DFT results

LDA run on hexagonal Co-Ni compound Co3Ni in P-6m2, (0001) biaxial strain, ε = +1% finished: V/N = 10 Å3/atom
r2SCAN+D3(BJ) run on C18H12CuS12 in P-1, -0.75% biaxial strain in the (010) plane finished: a = 6.316 Å, b-axis lattice constant = 7.291 Å, unit-cell edge length c = 11.94 Å, crystal density = 2.118 g/cc, average nearest-neighbour interatomic distance = 1.372 Å, minimum first-shell distance around S = 1.707 Å
LAK run on tetragonal YAlO2S in P4mm, (001) biaxial strain, ε = -2.4% finished: median ħω of optical transitions = 8.896 eV
HSE06 run on tetragonal Ti-W-Al compound TiW2Al2 in P4/mbm finished: calculated energy gap = 0.0 eV
TASK run on Au3BrI2 in Imm2 finished: conduction-band effective mass = 0.25 m0
HISS run on tetragonal Mn2Hf2CSi2 in I4/mmm, ferromagnetic finished: mean density of states in a window of roughly ±0.4 eV centred on E_F = 0.299 states/eV per atom, spin polarisation near the Fermi level = 15.61 %, maximum spin magnetic moment on a single atom = 1.746 μ_B
HSE06 run on rhombohedral ZrNb2WC4 (zirconium niobium tungsten carbide) in R3m finished: calculated energy gap = 0.0 eV
rMGGAC run on trigonal Zr4S5Se2Te in P3m1, external pressure of 4 GPa (remark: doubtful: the average over energy may be far from the value at the Fermi level itself, and can even change the other way) finished: mean density of states in a window of roughly ±0.4 eV centred on E_F = 0.342 states/eV per atom